Calculated properties

D022 VPd₃ (I4/mmm) by SevenNet-l3i5 (machine-learned potential) (remark: without LO-TO splitting) → highest phonon wavenumber at q = 0 (without LO–TO splitting) 228 cm⁻¹
Rb2AgAlCl6 (Fm-3m) by vdW-DF2 → volume per atom 27.4 Å³ per atom